Simulation summary

When single Ir atom on a freestanding h-BN sheet, one layer thick, with a divacancy (at its adsorption site) is calculated with r²SCAN+rVV10, the Bader effective charge of Ir, positive for electron loss is 0.20 e, the site-projected moment of Ir (Hirshfeld scheme) is 0.64 μ_B, the M_tot is 1 μ_B, the r_min(Ir–N) is 1.97 angstrom and the r_min(Ir–B) is 2.09 angstrom.

We ran r²SCAN on r²SCAN+rVV10 geometries on a surface Ir atom (bonded to 9 Ir, and to F of the adsorbate; level with the adsorbate-free surface's top heavy atom; one of 3 alike) beside intact adsorbed MoF6 on bare Ir(111) slab (adsorbed at an areal density of 0.98/nm²) (remark: partly dissociated, with a bond stretched by over 18%) and found that its Bader atomic charge q(Ir) in the electronic ground state is 0.21 e, its q_Bader(Ir) with the core hole (hole charge included) is 0.04 e and its initial-state Ir 4f7/2 CLS range over like atoms (max − min) is 0.09 eV.

When an extra Ir atom in amorphous Hf41Si11N48 (relaxed from the largest voids, mean over sites) is calculated with r2SCAN meta-GGA (remark: a learned potential made the glass), the Bader charge of Ir at the saddle point of the lowest-barrier hop is -1.55 e, the Bader volume of Ir at the saddle point of the lowest-barrier hop is 25.2 Å^3, the on-site magnetic moment of iridium at the saddle point of the lowest-activation-energy hop is 0.0 μ_B and the minimum Ir–neighbour separation at the saddle point of the most facile hop is 2.18 angstrom.

When a substitutional Ir atom in Ge (germanium) (at the measured lattice, charge +1, atom: Ir with 4 Ge at 2.38 Å, part of the defect) is calculated with r2SCAN meta-GGA, the ground-state q_Bader(Ir) is -0.69 e.

When an extra Ir atom in amorphous W2C (relaxed from the largest voids, mean over sites) is calculated with r2SCAN meta-GGA (remark: a learned potential made the glass), the Bader charge of Ir at the saddle point of the lowest-barrier hop is -0.58 e, the Bader volume of Ir at the saddle point of the lowest-barrier hop is 17.1 Å^3, the on-site magnetic moment of iridium at the saddle point of the lowest-activation-energy hop is 0.0 μ_B and the minimum Ir–neighbour separation at the saddle point of the most facile hop is 2.10 angstrom.

When (111) cleavage through a layer of substitutional Ir on Al sites in cubic Al (aluminum) (Fm-3m) (Γ_Ir = 3.63 nm⁻² (1 per 4 primitive 2D cells), cell charge q = 0, cleavage between atomic planes spaced by 2.30 Å, pre-cleavage state with Ir in the host) is calculated with r2SCAN meta-GGA, the QTAIM atomic charge q(Ir) is -3.81 e, the shortest iridium-aluminum distance is 2.72 angstrom and the expansion perpendicular to the sheet is -0.19 angstrom.

When Ir-for-Mo substitution in amorphous MoN (site-averaged) is calculated with r2SCAN meta-GGA (remark: a learned potential made the glass), the Bader effective charge of Ir, positive for electron loss is 0.40 e, the volume of the Bader basin of Ir is 15.2 Å^3, the magnetic moment of the iridium atom, m(Ir) is 0.0 μ_B and the shortest Ir–X distance (X = any atom) is 2.04 angstrom.

We ran r2SCAN meta-GGA on interstitial Ir in amorphous Al2O3 (total charge +1, sample mean over the set of cells) (remark: a learned potential made the glass; a saddle is unconfirmed) and found that its Bader charge of Ir at the transition state of migration is 0.16 e, its M_tot at the migration TS is 0 μ_B, its d_min(Ir–X), X = any atom, migration saddle point is 1.99 angstrom and its elastic strain energy of the glass network at the migration transition state is 4.17 eV.

When Ir-for-W substitution in amorphous W39Si23N38 (site-averaged) is calculated with r2SCAN meta-GGA (remark: a learned potential made the glass), the Bader effective charge of Ir, positive for electron loss is -0.68 e, the volume of the Bader basin of Ir is 19.4 Å^3, the magnetic moment of the iridium atom, m(Ir) is 0.0 μ_B and the shortest Ir–X distance (X = any atom) is 2.08 angstrom.

When one Ir atom on a substrate-free 1T-ZrS2 single layer with an isolated S vacancy in the upper atomic plane of S (adatom binding site reached from the lower side) is calculated with r²SCAN+rVV10, the Bader effective charge of Ir, positive for electron loss is -0.48 e, the r_min(Ir–S) is 2.30 angstrom and the r_min(Ir–Zr) is 2.71 angstrom.

When Ir-for-Ni substitution in amorphous Ni55W45 (site-averaged) is calculated with r2SCAN meta-GGA (remark: a learned potential made the glass), the Bader effective charge of Ir, positive for electron loss is -1.00 e, the volume of the Bader basin of Ir is 16.9 Å^3, the magnetic moment of the iridium atom, m(Ir) is 0.0 μ_B and the shortest Ir–X distance (X = any atom) is 2.43 angstrom.

When an extra Ir atom in organosilicate glass (SiCOH) with two methyl groups to three Si (charge -1, mean over cells' lowest sites) is calculated with r2SCAN meta-GGA (remark: the glass is a bond-switching model), the Bader effective charge of Ir, positive for electron loss is -0.65 e and the M_tot is 0 μ_B.

We ran r²SCAN+rVV10 on single Ir adatom on a free-standing pristine 1H-WS2 monolayer (at its adsorption site) and found that its Bader effective charge of Ir, positive for electron loss is 0.15 e, its site-projected moment of Ir (Hirshfeld scheme) is 0.62 μ_B, its M_tot is 1 μ_B, its r_min(Ir–S) is 2.22 angstrom and its r_min(Ir–W) is 2.67 angstrom.